Calculated properties

* CuLiS (Pnma, #62): PBEsol cell volume per atom 16 Å³ per atom
* Co<sub>2</sub>In<sub>3</sub>Ni (I4/mmm, #139), ordered I4/mmm structure with 56% unlike-atom pairs: PBEsol cell volume per atom 15 Å³ per atom